Computed values

Task: estimate the LAK result for a neutral Si vacancy in SnSi2O6 [C2/c] (36-atom cell).
Answer: total magnetization of the cell 4 μ_B and maximum site-projected spin moment 1.112 μ_B

Task: estimate the DFT-PBEsol result for rock-salt NbC(001) surface (13.4 Å film).
Answer: electronic density of states near the Fermi level (within about 0.2 eV) 0.343 states/eV per atom

Q: What does DFT-r2SCAN give for the neutral Va_V defect in TaVC2 [P4/mmm] (32-atom cell, from the pure elements)?
A: The formation energy is 3.86 eV.

Task: estimate the MACE-MPA-0 (machine-learned potential) result for the neutral As_Al defect in Ga2AlAs2P [I-4m2] (30-atom cell, from the pure elements).
Answer: formation energy 1.86 eV

Task: estimate the DFT-r2SCAN result for the Br_S defect (next to 4 Hg) in Hg2ZnS2Se [P3m1] (12.5% Br).
Answer: computed E_LUMO − E_HOMO 0.000 eV

Task: estimate the HSE06@PBE result for the (11-20) surface of wurtzite ZnS [P63mc] (3.8 Å film).
Answer: computed band gap 4.23 eV
In the lab, bulk ZnS (2H, P63mc) shows a band gap of 3.91 eV (2 K, gap at Gamma).

Task: estimate the DFT-HSE06 result for CuInSSe(11-20) surface [R3m] (8.0 Å film).
Answer: E_vac − E_CBM 4.22 eV

Task: estimate the DFT (LDA) result for the (110) surface of chalcopyrite CuInSe2 [I-42d] (8.2 Å film) (remark: doubtful: it includes the strain energy of another functional's geometry).
Answer: surface energy per unit area 0.51 J/m2